Computed values

- trigonal Al₂PSb(112̄0) in P3m1, #156, 6.1 Å film: r²SCAN electron affinity 4.50 eV
- 10H-PbI₂ in P3m1, #156, free-standing 2D crystal, 2 layers: GGA-PBEsol electron affinity 3.99 eV
- rhombohedral Cd₂SeTe(112̄0) in R3m, #160, 8.9 Å film: DFT-LDA electron affinity 4.23 eV
- WZ GaAs(112̄0), 12.2 Å film: GGA-PBE electron affinity 4.02 eV [expt.: GaAs (cubic, F-43m): electron affinity 4.07 eV]
- half-Heusler ZrCoSb in F-43m, (110) surface, 4.3 Å film: r²SCAN electron affinity 3.62 eV
- trigonal In₃P₂As(112̄0) in P3m1, #156, 4.2 Å film: GGA-PBE electron affinity 3.42 eV
- tetragonal KH₂N(100) in P4₂/ncm, #138, 5.0 Å film: GGA-PBEsol electron affinity 1.42 eV
- orthorhombic In₂BAs₃(100) in Imm2, #44, 9.8 Å film: RPBE electron affinity 3.94 eV
- SnCO4 in I-4, (100) surface, 7.3 Å film: PBE+D3 electron affinity 5.76 eV
- antifluorite Mg₂Si(110), 4.5 Å film: HSE electron affinity 2.95 eV
- trigonal InAlSb₂(112̄0) in P3m1, #156, 6.8 Å film: GGA-PBEsol electron affinity 4.48 eV
- Be3ZnS2Te2 in R3m, (11-20) surface, 5.8 Å film: vdW-DF-cx electron affinity 4.23 eV
- alpha-NaS(101̄0), 4.4 Å film: GGA-PBEsol electron affinity 2.38 eV
- monoclinic ZrSnSSe₃ in Cm, #8, free-standing 2D crystal, 1 layer: HSE06@PBE electron affinity 4.86 eV
- BiSbTe₃, neutral Bi on the Sb site in a sheet, 20-atom cell: HSE06@PBE electron affinity 4.03 eV
- orthorhombic InGa₂As₃(100) in Imm2, #44, 8.1 Å film: DFT-LDA electron affinity 4.19 eV
- rhombohedral ScAlO₃(112̄0) in R3c, #161, 10.1 Å film: DFT-LDA electron affinity 3.18 eV
- monoclinic Pd₂TeSe₃(100) in P2₁, #4, 6.1 Å film: r²SCAN electron affinity 4.38 eV
- β-SnF2 in P212121, (001) surface, 8.2 Å film: HSEsol electron affinity 1.90 eV
- ilmenite-type MgSnO₃(112̄0) in R3̄, #148, 10.5 Å film: HSE06@PBE electron affinity 5.01 eV
- ferroelectric LiNbO₃(112̄0), 5.1 Å film: GGA-PBE electron affinity 2.69 eV [expt.: LiNbO3 (R3c): electron affinity 1.5 eV]
- orthorhombic CdHgZnTe₃(100) in Imm2, #44, 4.5 Å film: GGA-PBEsol electron affinity 3.52 eV
- monoclinic In₄Se₃S in Cm, #8, free-standing 2D crystal, 2 layers: PBE+D3 (remark: doubtful) electron affinity 4.55 eV
- monoclinic MgZnBr₄ in C2/m, #12, free-standing 2D crystal, 2 layers: HSE06@PBE electron affinity 3.28 eV